Calculated properties

niobium pentoxide [No. 55] by PBE → total-energy difference E − E_Cmmm 17.85 meV/atom